Compound & Symmetry & Functional & Δn & Refractive index \\
\hline
thulium hafnate & P1 & HSE06, of the electrons alone, at long wavelengths & 0.045 & 1.991 \\
CaNdNiTaO$_{6}$ & P2$_{1}$ & HSE06, on the structure from r²SCAN+U, of the electrons alone, at long wavelengths & 0.031 & 2.063 \\
Ba$_{3}$Mo$_{2}$O$_{9}$ & P6$_{3}$/mmc & r²SCAN+U, of the electrons alone, at long wavelengths & 0.038 & 1.944 \\
gallium tantalate & C2/m & HSE06, of the electrons alone, at long wavelengths & 0.065 & 1.935 \\